We ran DFT-LDA on the (112̄0) face of Co3 Mn3 Si2 (R3m) (5.9 Å thick film) and found that its vacuum work function is 4.3 eV.
When the (110) face of Al5 Fe1 Ru4 (P4/mmm) (4.2 Å thick film) is calculated with hybrid DFT (HSE06) (remark: doubtful), the vacuum work function is 4.7 eV.
We ran r²SCAN+SOC on the (0001) face of In3 Rh2 (P3̄m1) (10.9 Å thick film) and found that its vacuum work function is 4.4 eV.
We ran DFT (r2SCAN) on the (100) surface of YB (Cmcm) (3.5 Å film) and found that its vacuum work function is 2.7 eV.
We ran DFT (PBEsol) on a (010) film of LaNi2Zn5 (about 7 Å thick (on the ordered crystal's own axes), with Hg for the outermost Zn) and found that its vacuum work function is 4.0 eV.
Measurements on Pt (fcc, Fm-3m) find a work function of 5.65 eV (298 K). When the (311) face of Pt (4.7 Å thick film) is calculated with DFT (PBEsol), the vacuum work function is 5.8 eV.
When the (010) face of Cs1 O3 (P2₁/c) (9.0 Å thick film) is calculated with hybrid DFT (HSE06) (remark: doubtful: the cell's symmetry or starting geometry may have kept it from a lower structure), the vacuum work function is 4.2 eV.
When the (0001) surface of MnFe2Ni2 (R-3m) (4.0 Å film) is calculated with PBEsol+SOC, the vacuum work function is 3.9 eV.